{"formula": "InGaZnO4 in the amorphous state", "case": "Zn atom (bonded to 5 O and 1 H; to 6 O without the defect; 2.02 Å from the defect) at an O vacancy holding one H (charge -1; as H on metal; the missing O was bonded to 1 In, 2 Ga and 1 Zn; nearest metals Ga at 2.0 Å, Zn at 2.0 Å, Ga at 2.2 Å, In at 2.4 Å and Zn at 3.3 Å)", "xc": "r²SCAN", "remark": "such values missed their lab check; a learned potential made the glass; it may ionize in a larger cell; metals trap two of the electrons, and in HSE06 such forms are almost never as stable as charge +1", "⁶⁷Zn NQCC (C_Q) [MHz]": -11.0, "quadrupolar asymmetry": 0.51}